Calculated properties

With DFT-r2SCAN, we obtain for marcasite-type MnSb2 (Pnnm) an incompressibility of 54 GPa.
Calculations on IrInSb (F-43m, #216) with DFT-r2SCAN yield an incompressibility of 127 GPa.
Calculations on MgPtAu4 (Cmmm) with DFT-r2SCAN yield an incompressibility of 151 GPa.
Calculations on antiperovskite Ca3SnO (Pm-3m, #221) with DFT-r2SCAN yield an incompressibility of 60 GPa.
With DFT-r2SCAN, we obtain for Nb3B3C (Cmcm, #63) an incompressibility of 287 GPa.
Calculations on Mg2NbN3 (C2/c, #15) with DFT-r2SCAN yield an incompressibility of 155 GPa.
With DFT-r2SCAN, we obtain for Rh3CuBe2 (P4/mmm, #123) an incompressibility of 219 GPa.
With DFT-r2SCAN, we obtain for ringwoodite (magnesium orthosilicate) an incompressibility of 191 GPa. Experimentally, it has a bulk modulus of 166 GPa (ringwoodite, adiabatic, hydrous with 2.30 wt% H2O, Brillouin).
Calculations on RhPtAg2Zn4 (P4/mmm) with r2SCAN+rVV10 yield an incompressibility of 143 GPa.
Calculations on Hf2BTe (P63/mmc, #194) with DFT-r2SCAN yield an incompressibility of 129 GPa.
Calculations on Mn2Al2O7 (C2/m, #12) with r2SCAN+U yield an incompressibility of 124 GPa.
With r2SCAN+rVV10, we obtain for Cs2SiN2 (C2/m, #12) an incompressibility of 28 GPa.
Calculations on MgPdAu (Pnma, #62) with DFT-r2SCAN yield an incompressibility of 123 GPa.
With DFT-r2SCAN, we obtain for KYO2 (R-3m, #166) an incompressibility of 89 GPa.
With r2SCAN+rVV10, we obtain for Tl4InS3 (I4/m, #87) an incompressibility of 26 GPa.
Calculations on Heusler Co2ZnGe with DFT-r2SCAN yield an incompressibility of 187 GPa.